First-principles data

Na3Ca2PaO6 [C2/m]
functional: r2SCAN
electron effective mass along an axis tilted 7 degrees from [10−1]: 20 m_e
electron mass parallel to the b-axis: 22 m_e
electron effective mass along an axis tilted 8 degrees from [101]: 35 m_e

Bi6ZnO7(PO4)2 [C2]
functional: r2SCAN
electron effective mass m*: 0.78 m_e

Sc3Ir4Zn [R-3m]
functional: r2SCAN
hyperbolic window width: 0.00 eV
mean imaginary part of the interband dielectric function from 800 to 2500 nm: 26

CrTiTaO6 [P-31c]
functional: r²SCAN+U
m_h* (ab plane): 6.3 m_e
c-axis hole mass m_h,c: 2.1 m_e